[r2SCAN+rVV10] C18H18N4O10S2 (space group P-1): E_hull = 325 meV per atom, cohesive energy (E_coh) = 4.82 eV atom⁻¹, density = 1.73 g cm⁻³
[r²SCAN] ScFe5Ga7 (space group Imm2): Ga 4p PDOS per atom integrated over occupied states = 2.3, centre of gravity of the occupied Ga 4p states with respect to the Fermi energy = -3.97 eV